DFT results

## LaAu₂ZnAl [I4̄m2, tetragonal]
MS-PBEl results
density of electronic states g(E) within roughly 0.2 eV on either side of the Fermi level: 0.649 states/eV per atom

## V3Mo [Fm-3m], (110) surface, 6.4 Å film
DFT-PBEsol results
density of electronic states g(E) within roughly 0.2 eV on either side of the Fermi level: 1.380 states/eV per atom

## Ag₅Sn [Cmmm, orthorhombic]
WC results
density of electronic states g(E) within roughly 0.2 eV on either side of the Fermi level: 0.285 states/eV per atom

## Fe₂CoPd₃(110) surface [P4/mmm, tetragonal], film thickness 3.7 Å
HSE12s results
density of electronic states g(E) within roughly 0.2 eV on either side of the Fermi level: 0.360 states/eV per atom
spin polarisation near the Fermi level: -11.15 %
largest atomic spin magnetic moment: 3.647 Bohr magnetons

## SrY4In5 [P4/mmm], (110) surface, 10.6 Å film
WC results
density of electronic states g(E) within roughly 0.2 eV on either side of the Fermi level: 0.732 states/eV per atom

## ScPdGa [P-6m2], (11-20) surface, 13.1 Å film
r2SCAN-L results
density of electronic states g(E) within roughly 0.2 eV on either side of the Fermi level: 0.670 states/eV per atom

## CoPtCu [P4mm, tetragonal]
DFT-r2SCAN results
density of electronic states g(E) within roughly 0.2 eV on either side of the Fermi level: 0.639 states/eV per atom
spin polarisation near the Fermi level: -46.90 %
largest atomic spin magnetic moment: 2.099 Bohr magnetons

## CoCu₂Al₄(010) surface [Cm, monoclinic], film thickness 4.1 Å
DFT-PBEsol results
density of electronic states g(E) within roughly 0.2 eV on either side of the Fermi level: 0.538 states/eV per atom
largest atomic spin magnetic moment: 1.388 Bohr magnetons

## ScHf2NiCu2Al3 [Amm2]
r2SCAN+rVV10 results
density of electronic states g(E) within roughly 0.2 eV on either side of the Fermi level: 0.551 states/eV per atom

## Co2NiAl4 [R3m]
AM05 results
density of electronic states g(E) within roughly 0.2 eV on either side of the Fermi level: 0.744 states/eV per atom
spin polarisation near the Fermi level: -19.29 %
largest atomic spin magnetic moment: 0.704 Bohr magnetons

## Pt₂Pd₃Cu(110) surface [P4/mmm, tetragonal], film thickness 5.8 Å
DFT-HSE06 results
density of electronic states g(E) within roughly 0.2 eV on either side of the Fermi level: 0.539 states/eV per atom

## Fe₃Ni₂(100) surface [Pmna, orthorhombic], film thickness 4.0 Å
DFT-HSE06 results
remark: doubtful: the cells may be in different spin or electronic states, so their differences needn't come from the stated change
density of electronic states g(E) within roughly 0.2 eV on either side of the Fermi level: 0.360 states/eV per atom
spin polarisation near the Fermi level: -43.21 %
largest atomic spin magnetic moment: 3.197 Bohr magnetons